compound; space group; system; theory; result
WPt2Ge3; Pmc21; -; r2SCAN meta-GGA; electronic density of states near the Fermi level (within about 0.4 eV) 0.220 states/eV per atom
TiNb2Cu; P4mm; (110) slab, 4.6 Å film; BEEF-vdW; theoretical electronic band gap 0.00 eV